Simulation summary

formula	system	method	remark	result
isolated Au adatom on H-passivated Si(111) with one H per top-layer Si atom	-	r2SCAN+rVV10	this method missed its lab check on metal adatoms; it has partly or wholly broken a bond of the surface	E_ads (vs. isolated atom, negative = bound) -1.614 eV
the gas-phase dissociation nPrCHO⁺ → CH2CHO⁺ (rearranged) + C2H5	parent molecule: butanal	ωB97M-V//ωB97X-D3(BJ)	not checked against measurements	dissociation energy D_0 2.79 eV
a-InGaZnO₄ (6.9 OH/nm²)	tetrakis(dimethylamido)hafnium adsorbed on a full inhibitor layer of (dimethylamino)trimethylsilane (bound by SiMe3(NMe2) + H* → SiC3H9* + C2H7N; 3.4 per nm²), less one molecule per cell,, 1.16 nm² surface unit cell, gas-phase pressure of 10 Pa	transition-state theory on HSE06-D3(BJ)//r2SCAN+rVV10	not checked against measurements; one patch of a glass that a learned potential made; the slab has a lower form; with estimated vibrations	log10(equilibrium coverage) of the molecularly adsorbed species at 250 °C, as a fraction of sites and with reactions neglected -7.6
clean Ru(0001)	reaction TiCl4 → TiCl3* + Cl* at a full inhibitor layer of bis(dimethylamino)dimethylsilane (bound by SiMe2(NMe2)2 → SiC6H17N2* + ½ H2; 1.9 per nm²), 1.57 nm² surface unit cell, gas-phase pressure of 10 Pa	transition-state theory on rev-vdW-DF2//r2SCAN+rVV10	not checked against measurements; from a constrained structure, not a true saddle; the adsorbed precursor is ionized, so this holds only at about one per cell; the inhibitors move aside, over an unknown barrier; the product can fall back, so it assumes a further step that takes 1 s; the rate leaves out the wait in a deeper state, so may be far too fast; the top may be a constrained point on the way into the layer; with estimated vibrations	log10 of the net turnover frequency in s⁻¹ at 150 °C, neglecting competing reactions 4.0; log10 of the net turnover frequency in s⁻¹ at 250 °C, neglecting competing reactions 1.8; log10 of the net turnover frequency in s⁻¹ at 350 °C, neglecting competing reactions -0.5
the reaction SiClI* → SiCl* + I* on Si-terminated C49-TiSi2(021) (axes a < c < b)	-	harmonic transition-state theory on rev-vdW-DF2	this method missed its lab check on barriers; the saddle is mainly another motion than the bond's breaking	log10 k_f(200 °C) in s⁻¹ 11.0; log10 k_f(300 °C) in s⁻¹ 11.3; log10 k_f(400 °C) in s⁻¹ 11.6; log10(k_rev/s⁻¹) at 300 °C, per site at unit coverages 3.7
an N vacancy near the interface of Si3N4 on the polar faces of GaN	1.2 Å into the amorphous Si3N4 from interface 1, the Ga face, (0001), of GaN against Si3N4, total charge +2, reaction: H in the N vacancy → the vacancy + H on a nearby anion	r2SCAN	one path at one site in one model; a higher saddle may be missing; more than one step, with one saddle converged; the products have a lower arrangement; not checked against measurements	reverse reaction barrier 2.39 eV
native oxide of molybdenum, modeled as amorphous MoO₃ with 4.1 OH per nm²	reaction Ru(tmm)(CO)3 → Ru(tmm)(CO)2* + CO (Ru(tmm)(CO)3 = tricarbonyl(trimethylenemethane)ruthenium) at a full inhibitor layer of acetic acid (bound by AcOH + OH* → C2H3O2* + H2O; 4.1 per nm²), 1.46 nm² surface unit cell, gas-phase pressure of 10 Pa	transition-state theory on optB88-vdW//r2SCAN+rVV10	not checked against measurements; from a constrained structure, not a true saddle; one patch of a glass that a learned potential made; the reference layer relaxed to a lower form; with estimated vibrations	log10 of the reaction probability at 250 °C -14.0
dissociation step Mo(NH)(OH)Cl₂(ad) → Mo(OH)Cl₂(ad) + NH(ad) on β-Mo₂N(001) with mixed Mo/N termination	-	harmonic transition-state theory on r2SCAN+rVV10//rev-vdW-DF2	the same calculation in rev-vdW-DF2 missed its lab check on barriers	log10(k_rev/s⁻¹) at 300 °C, per site at unit coverages 4.2
the gas-phase dissociative electron attachment e⁻ + SiH(OMe) → Si(OMe) + H⁻	-	B2GP-PLYP-D3(BJ)//ωB97X-D3(BJ)	not checked against measurements	reaction threshold energy from thermochemistry at 0 K 2.57 eV
HCl* + O* → OH* + Cl* step on the Si-terminated (101̄2) facet of NbSi₂	-	optB88-vdW//rev-vdW-DF2	the same calculation in rev-vdW-DF2 missed its lab check; the surface itself rearranges	activation barrier with respect to the separately adsorbed reactants 0.12 eV
reaction Ti(N(CH3)2)4* → Ti(CH3NCH2)(N(CH3)2)3* + H* on Al-terminated Al3Ti(110)	-	rev-vdW-DF2	this method puts whole depositions too far uphill	reaction energy with each species adsorbed separately 0.13 eV
AlH(CH3) adsorbed on Al/Sc-terminated Al3Sc(111) precovered with 16.4 Al per nm²	1.16 nm² cell	rev-vdW-DF2	this method missed its lab check on clean surfaces; the surface itself rearranges; an adsorbed state may be short-lived	ΔE_f vs. Al(s) and CH₄(g) 0.20 eV; adsorption energy relative to that on the clean surface (positive = destabilized) 0.52 eV
non-crystalline Si₃N₄ with 4.3 surface NH₂ and 4.3 surface NH per square nanometer	reaction [C11H19O2]* + RuO4 → [C11H19O2]O2RuO2* at a full inhibitor layer of 2,2,6,6-tetramethyl-3,5-heptanedione (enol) (bound by Hthd + NH2* → C11H19O2* + NH3; 1.7 per nm²), 1.16 nm² surface unit cell, gas-phase pressure of 10 Pa	transition-state theory on HSE06-D3(BJ)//r2SCAN+rVV10	not checked against measurements; its edge-sharing tetrahedra may be unusually reactive; one patch of a glass that a learned potential made; the slab has a lower form; with estimated vibrations	lg(k_rev/s⁻¹), T = 250 °C -5.8
gas-phase DEA reaction CHClBrI + e⁻ → CClBrI + H⁻	-	CCSD(T)//ωB97X-D3(BJ)	not checked against measurements	reaction threshold energy from thermochemistry at 0 K 3.21 eV
isolated neutral As–Rb diatomic system	lowest-energy state found, with respect to the isolated atoms	scalar-relativistic CCSD(T)	not checked against measurements	two-body interaction energy at 0.9 Å separation 234.9 eV; two-body interaction energy at 1 Å separation 155.6 eV; two-body interaction energy at 1.1 Å separation 104.8 eV; two-body interaction energy at 1.2 Å separation 70.92 eV; two-body interaction energy at 1.3 Å separation 48.01 eV; two-body interaction energy at 1.4 Å separation 32.56 eV
reaction 2 TiI4(g) + SiCl4(g) + 4 H2(g) → TiSi(s) + TiCl4(g) + 8 HI(g)	-	rev-vdW-DF2	this method missed its lab check, putting depositions too far uphill	reaction energy (electronic) 5.58 eV; Gibbs reaction energy at 200 °C, all gases at 1 bar each 3.86 eV; Gibbs reaction energy at 300 °C, all gases at 1 bar each 3.55 eV; Gibbs reaction energy at 400 °C, all gases at 1 bar each 3.25 eV